Calculated properties

Within PBEsol+U, Ba4AgF10 (space group R-3m) is found to have a band center of the strongest IR absorption of 184 cm-1, an intensity of the strongest infrared line of 1213 km/mol, a ΣI_IR of 3378 km/mol and a highest infrared-active longitudinal optical mode frequency of 448 cm-1. HgCdO2 (space group R-3m) was studied in r2SCAN meta-GGA, where its band center of the strongest IR absorption equals 599 cm-1, its intensity of the strongest infrared line equals 1095 km/mol, its ΣI_IR equals 1763 km/mol and its highest infrared-active longitudinal optical mode frequency equals 706 cm-1. Within r²SCAN+rVV10 and r²SCAN, BaHgSnS4 (space group Ama2) is found to have a band center of the strongest IR absorption of 216 cm-1, an intensity of the strongest infrared line of 244 km/mol, a ΣI_IR of 2033 km/mol and a highest infrared-active longitudinal optical mode frequency of 394 cm-1. Within r²SCAN+U and HSE06, MnIn2TiO6 (space group R3) is found to have a band center of the strongest IR absorption of 422 cm-1, an intensity of the strongest infrared line of 2467 km/mol, a ΣI_IR of 9928 km/mol and a highest infrared-active longitudinal optical mode frequency of 691 cm-1.